Relaxed structures from a DFT study of the reaction SiH3Cl(g) → SiH2Cl* + H* (dissociative adsorption; SiH2Cl goes to the Ge atom and H to the Sn atom) at the two atoms of one dimer (bare Ge and bare Sn) on otherwise H-covered Ge(001)-2×1

They can include metastable forms and reference structures, such as a clean host or a free molecule. Learned potentials proposed many of the starting structures, and made any amorphous part.

A slab (ClGe111H49SiSn), relaxed in r2SCAN+rVV10 with the first 64 atoms held:
163
Lattice="16.001 0 0 0 16.001 0 0 0 27.5" pbc="T T F"
H 2 0.829 6
H 6 0.829 6
H 10.001 0.829 6
H 14.001 0.829 6
H 2 3.171 6
H 6 3.171 6
H 10.001 3.171 6
H 14.001 3.171 6
H 2 4.829 6
H 6 4.829 6
H 10.001 4.829 6
H 14.001 4.829 6
H 2 7.171 6
H 6 7.171 6
H 10.001 7.171 6
H 14.001 7.171 6
H 2 8.83 6
H 6 8.83 6
H 10.001 8.83 6
H 14.001 8.83 6
H 2 11.172 6
H 6 11.172 6
H 10.001 11.172 6
H 14.001 11.172 6
H 2 12.83 6
H 6 12.83 6
H 10.001 12.83 6
H 14.001 12.83 6
H 2 15.172 6
H 6 15.172 6
H 10.001 15.172 6
H 14.001 15.172 6
Ge 2 2 7
Ge 6 2 7
Ge 10.001 2 7
Ge 14.001 2 7
Ge 2 6 7
Ge 6 6 7
Ge 10.001 6 7
Ge 14.001 6 7
Ge 2 10.001 7
Ge 6 10.001 7
Ge 10.001 10.001 7
Ge 14.001 10.001 7
Ge 2 14.001 7
Ge 6 14.001 7
Ge 10.001 14.001 7
Ge 14.001 14.001 7
Ge 0 2 8.414
Ge 4 2 8.414
Ge 8.001 2 8.414
Ge 12.001 2 8.414
Ge 0 6 8.414
Ge 4 6 8.414
Ge 8.001 6 8.414
Ge 12.001 6 8.414
Ge 0 10.001 8.414
Ge 4 10.001 8.414
Ge 8.001 10.001 8.414
Ge 12.001 10.001 8.414
Ge 0 14.001 8.414
Ge 4 14.001 8.414
Ge 8.001 14.001 8.414
Ge 12.001 14.001 8.414
Ge 4.032 0 9.823
Ge 7.967 0 9.821
Ge 12.034 -0.001 9.82
Ge 15.971 0 9.819
Ge 4.029 4 9.821
Ge 7.97 4.004 9.829
Ge 12.025 4.002 9.826
Ge 15.968 3.999 9.82
Ge 4.028 8 9.822
Ge 7.975 8 9.825
Ge 12.04 7.999 9.823
Ge 15.965 8 9.823
Ge 4.029 12.001 9.82
Ge 7.972 11.998 9.827
Ge 12.03 12.001 9.822
Ge 15.968 12.003 9.818
Ge 2 0 11.148
Ge 9.999 0 11.141
Ge 1.998 4 11.147
Ge 1.998 7.999 11.148
Ge 1.998 12.003 11.145
Ge 9.996 4.012 11.169
Ge 10.009 7.999 11.152
Ge 10.002 11.995 11.161
Ge 6.001 0 11.323
Ge 14.005 -0.001 11.313
Ge 5.995 3.996 11.321
Ge 13.999 3.999 11.312
Ge 6.001 7.997 11.316
Ge 14.003 8 11.329
Ge 5.996 12.005 11.318
Ge 14.001 12.003 11.312
Ge 1.998 2 12.511
Ge 10.003 1.995 12.509
Ge 1.999 5.999 12.513
Ge 1.995 10.003 12.506
Ge 10.053 9.985 12.532
Ge 1.998 14.001 12.511
Ge 10.002 14.005 12.51
Ge 10.04 6.023 12.551
Ge 6 2 12.788
Ge 14 1.996 12.77
Ge 5.98 6.001 12.782
Ge 13.98 5.986 12.777
Ge 5.983 9.997 12.772
Ge 13.982 10.015 12.775
Ge 6 14 12.787
Ge 14 14.003 12.772
Ge 0.099 5.991 14.049
Ge 0.1 10.01 14.048
Ge 0.113 1.999 14.066
Ge 3.878 2 14.072
Ge 8.124 1.996 14.071
Ge 11.889 1.987 14.061
Ge 3.87 6.001 14.092
Ge 8.092 5.964 14.086
Ge 11.913 6.061 14.134
Ge 11.914 9.938 14.13
Ge 3.869 10 14.077
Ge 8.108 10.028 14.051
Ge 0.113 14.001 14.067
Ge 3.879 14.002 14.072
Ge 8.121 14 14.073
Ge 11.887 14.01 14.064
Ge 9.01 8 15.088
Ge 0.747 0 15.328
Ge 3.242 0 15.332
Ge 11.257 -0.001 15.328
Ge 0.738 4.002 15.326
Ge 3.233 3.994 15.339
Ge 8.804 3.98 15.338
Ge 11.298 4 15.299
Ge 0.701 8.001 15.302
Ge 3.186 8.005 15.326
Ge 0.742 11.998 15.325
Ge 3.238 12.004 15.333
Ge 8.797 12.004 15.325
Ge 11.294 11.995 15.299
Ge 8.762 15.999 15.336
Sn 11.603 8.002 15.991
H 5.982 8.973 16.5
H 0.176 8.002 16.748
H 0.211 -0.001 16.771
H 3.778 0 16.775
H 8.225 -0.001 16.778
H 11.794 0 16.77
H 0.199 4.002 16.767
H 3.76 3.985 16.785
H 8.263 3.981 16.777
H 11.799 3.964 16.755
H 3.653 8.023 16.793
H 0.207 11.994 16.768
H 3.774 12 16.776
H 8.237 11.969 16.762
H 11.79 12.029 16.758
H 8.191 8.067 16.962
Si 6.753 8.139 17.442
Cl 6.052 6.225 17.474
H 6.778 8.693 18.81

A slab (ClGe111H49SiSn), relaxed in r2SCAN+rVV10 with the first 64 atoms held:
163
Lattice="16.001 0 0 0 16.001 0 0 0 27.5" pbc="T T F"
H 2 0.829 6
H 6 0.829 6
H 10.001 0.829 6
H 14.001 0.829 6
H 2 3.171 6
H 6 3.171 6
H 10.001 3.171 6
H 14.001 3.171 6
H 2 4.829 6
H 6 4.829 6
H 10.001 4.829 6
H 14.001 4.829 6
H 2 7.171 6
H 6 7.171 6
H 10.001 7.171 6
H 14.001 7.171 6
H 2 8.83 6
H 6 8.83 6
H 10.001 8.83 6
H 14.001 8.83 6
H 2 11.172 6
H 6 11.172 6
H 10.001 11.172 6
H 14.001 11.172 6
H 2 12.83 6
H 6 12.83 6
H 10.001 12.83 6
H 14.001 12.83 6
H 2 15.172 6
H 6 15.172 6
H 10.001 15.172 6
H 14.001 15.172 6
Ge 2 2 7
Ge 6 2 7
Ge 10.001 2 7
Ge 14.001 2 7
Ge 2 6 7
Ge 6 6 7
Ge 10.001 6 7
Ge 14.001 6 7
Ge 2 10.001 7
Ge 6 10.001 7
Ge 10.001 10.001 7
Ge 14.001 10.001 7
Ge 2 14.001 7
Ge 6 14.001 7
Ge 10.001 14.001 7
Ge 14.001 14.001 7
Ge 0 2 8.414
Ge 4 2 8.414
Ge 8.001 2 8.414
Ge 12.001 2 8.414
Ge 0 6 8.414
Ge 4 6 8.414
Ge 8.001 6 8.414
Ge 12.001 6 8.414
Ge 0 10.001 8.414
Ge 4 10.001 8.414
Ge 8.001 10.001 8.414
Ge 12.001 10.001 8.414
Ge 0 14.001 8.414
Ge 4 14.001 8.414
Ge 8.001 14.001 8.414
Ge 12.001 14.001 8.414
Ge 4.031 0 9.822
Ge 7.968 0 9.819
Ge 12.036 0.001 9.82
Ge 15.972 0 9.819
Ge 4.027 3.999 9.819
Ge 7.974 4.003 9.826
Ge 12.032 4.002 9.825
Ge 15.967 4 9.822
Ge 4.028 8.001 9.82
Ge 7.977 8.001 9.823
Ge 12.043 8.001 9.824
Ge 15.964 8.001 9.824
Ge 4.026 12.002 9.819
Ge 7.973 11.998 9.827
Ge 12.027 11.996 9.829
Ge 15.965 12.001 9.821
Ge 2 0.001 11.149
Ge 10.001 0.002 11.138
Ge 1.998 3.999 11.147
Ge 1.998 8 11.147
Ge 1.996 12.002 11.147
Ge 10.004 4.006 11.162
Ge 10.01 8 11.151
Ge 9.997 11.986 11.172
Ge 6 0.002 11.318
Ge 14.007 0.002 11.315
Ge 5.997 3.992 11.31
Ge 14.002 4.004 11.322
Ge 6.001 8.002 11.31
Ge 14.004 8 11.336
Ge 5.995 12.01 11.311
Ge 14 11.997 11.323
Ge 1.999 2.001 12.512
Ge 10.004 1.995 12.509
Ge 1.998 5.999 12.51
Ge 10.054 6.017 12.535
Ge 1.994 10.001 12.508
Ge 1.999 14.001 12.512
Ge 10.006 14.008 12.504
Ge 10.046 9.972 12.555
Ge 6.001 2 12.783
Ge 14.001 1.999 12.776
Ge 5.985 5.997 12.759
Ge 13.983 5.993 12.795
Ge 5.982 10.006 12.762
Ge 13.981 10.006 12.795
Ge 6 14.003 12.78
Ge 14.002 14.005 12.774
Ge 8.1 5.969 14.04
Ge 0.116 2.002 14.071
Ge 3.882 2 14.07
Ge 8.121 2.003 14.069
Ge 11.886 1.992 14.065
Ge 0.112 5.998 14.063
Ge 3.882 5.994 14.068
Ge 11.904 6.07 14.146
Ge 0.11 10.002 14.064
Ge 3.875 10.003 14.067
Ge 8.084 10.034 14.074
Ge 0.115 14.003 14.07
Ge 3.882 14.004 14.071
Ge 8.123 14.013 14.059
Ge 11.888 14.015 14.061
Ge 11.906 9.93 14.154
Ge 8.952 7.994 15.101
Ge 0.751 0.001 15.331
Ge 3.246 0.002 15.333
Ge 8.759 0.004 15.332
Ge 11.255 0.002 15.329
Ge 0.752 4.003 15.331
Ge 3.247 3.998 15.334
Ge 8.789 3.998 15.323
Ge 11.285 4.004 15.303
Ge 0.745 8 15.323
Ge 3.241 7.997 15.319
Ge 0.745 11.999 15.329
Ge 3.24 12.004 15.328
Ge 8.799 12.026 15.315
Ge 11.293 12.003 15.299
Sn 11.55 7.997 16.021
H 5.967 10.118 16.494
H 0.218 -0.001 16.775
H 3.784 0.001 16.775
H 11.788 0 16.772
H 0.219 4.002 16.774
H 3.788 4.003 16.774
H 8.225 4.023 16.756
H 11.778 3.966 16.762
H 0.223 7.999 16.771
H 3.774 7.996 16.765
H 0.218 11.999 16.774
H 3.778 11.998 16.774
H 8.247 12.033 16.753
H 11.777 12.046 16.761
H 8.218 15.997 16.773
Cl 7.178 7.644 17.363
Si 6.356 9.514 17.784
H 7.403 10.296 18.468
H 5.193 9.274 18.658

A slab (ClGe111H49SiSn), relaxed in r2SCAN+rVV10 with the first 64 atoms held:
163
Lattice="16.001 0 0 0 16.001 0 0 0 27.5" pbc="T T F"
H 2 0.829 6
H 6 0.829 6
H 10.001 0.829 6
H 14.001 0.829 6
H 2 3.171 6
H 6 3.171 6
H 10.001 3.171 6
H 14.001 3.171 6
H 2 4.829 6
H 6 4.829 6
H 10.001 4.829 6
H 14.001 4.829 6
H 2 7.171 6
H 6 7.171 6
H 10.001 7.171 6
H 14.001 7.171 6
H 2 8.83 6
H 6 8.83 6
H 10.001 8.83 6
H 14.001 8.83 6
H 2 11.172 6
H 6 11.172 6
H 10.001 11.172 6
H 14.001 11.172 6
H 2 12.83 6
H 6 12.83 6
H 10.001 12.83 6
H 14.001 12.83 6
H 2 15.172 6
H 6 15.172 6
H 10.001 15.172 6
H 14.001 15.172 6
Ge 2 2 7
Ge 6 2 7
Ge 10.001 2 7
Ge 14.001 2 7
Ge 2 6 7
Ge 6 6 7
Ge 10.001 6 7
Ge 14.001 6 7
Ge 2 10.001 7
Ge 6 10.001 7
Ge 10.001 10.001 7
Ge 14.001 10.001 7
Ge 2 14.001 7
Ge 6 14.001 7
Ge 10.001 14.001 7
Ge 14.001 14.001 7
Ge 0 2 8.414
Ge 4 2 8.414
Ge 8.001 2 8.414
Ge 12.001 2 8.414
Ge 0 6 8.414
Ge 4 6 8.414
Ge 8.001 6 8.414
Ge 12.001 6 8.414
Ge 0 10.001 8.414
Ge 4 10.001 8.414
Ge 8.001 10.001 8.414
Ge 12.001 10.001 8.414
Ge 0 14.001 8.414
Ge 4 14.001 8.414
Ge 8.001 14.001 8.414
Ge 12.001 14.001 8.414
Ge 4.031 0 9.822
Ge 7.968 0 9.82
Ge 12.035 0 9.82
Ge 15.97 0 9.82
Ge 4.027 3.999 9.819
Ge 7.973 4.003 9.826
Ge 12.029 4.003 9.827
Ge 15.967 3.999 9.821
Ge 4.028 8 9.82
Ge 7.977 8.001 9.824
Ge 12.041 8 9.825
Ge 15.963 8.001 9.824
Ge 4.027 12.002 9.819
Ge 7.974 11.998 9.826
Ge 12.031 11.998 9.826
Ge 15.967 12.002 9.821
Ge 1.999 0 11.148
Ge 10.001 0.002 11.14
Ge 1.997 4 11.147
Ge 1.997 8.001 11.147
Ge 1.997 12.001 11.147
Ge 9.999 4.011 11.167
Ge 10.009 8.001 11.152
Ge 10.002 11.992 11.165
Ge 6 0.002 11.318
Ge 14.005 -0.001 11.317
Ge 5.996 3.992 11.311
Ge 14.002 4.002 11.32
Ge 6.001 8 11.309
Ge 14.003 8.001 11.336
Ge 5.996 12.008 11.31
Ge 14.002 11.997 11.321
Ge 1.998 2 12.511
Ge 10.002 1.996 12.509
Ge 1.997 6 12.51
Ge 10.043 6.023 12.545
Ge 1.998 10.001 12.51
Ge 10.048 9.982 12.543
Ge 1.998 14.001 12.511
Ge 10.005 14.006 12.506
Ge 6 2 12.783
Ge 14.001 1.998 12.776
Ge 5.982 5.997 12.762
Ge 13.986 5.991 12.791
Ge 5.982 10.004 12.761
Ge 13.984 10.009 12.794
Ge 5.997 14.003 12.778
Ge 14 14.001 12.777
Ge 0.116 2.001 14.07
Ge 3.881 2 14.069
Ge 8.12 1.999 14.069
Ge 11.885 1.989 14.065
Ge 0.112 5.999 14.064
Ge 3.878 5.998 14.07
Ge 8.088 5.966 14.064
Ge 11.907 6.059 14.138
Ge 11.905 9.934 14.146
Ge 0.113 10.002 14.064
Ge 3.879 10.002 14.071
Ge 8.093 10.03 14.053
Ge 0.116 14 14.07
Ge 3.881 14.002 14.069
Ge 8.118 14.008 14.059
Ge 11.884 14.01 14.067
Ge 8.956 7.999 15.099
Ge 0.751 0 15.33
Ge 3.247 0 15.331
Ge 8.756 -0.001 15.331
Ge 11.251 0 15.329
Ge 0.751 4.003 15.329
Ge 3.246 3.998 15.331
Ge 8.789 3.989 15.331
Ge 11.286 4 15.303
Ge 0.748 8 15.325
Ge 3.245 8 15.329
Ge 0.752 11.998 15.329
Ge 3.247 12.003 15.331
Ge 8.779 12.015 15.317
Ge 11.279 11.998 15.306
Sn 11.563 7.989 15.995
H 8.204 12.012 16.748
H 0.218 -0.001 16.774
H 3.784 0 16.773
H 11.784 0.001 16.773
H 0.218 4.001 16.773
H 3.785 4.003 16.772
H 8.232 4.006 16.766
H 11.783 3.966 16.761
H 0.218 7.999 16.77
H 3.782 8 16.772
H 0.22 11.999 16.773
H 3.786 12.001 16.772
H 11.767 12.036 16.768
H 8.215 15.995 16.773
Cl 7.412 8.089 17.442
H 9.536 10.001 17.901
Si 8.673 9.144 18.733
H 9.447 8.148 19.497
H 7.779 9.933 19.604
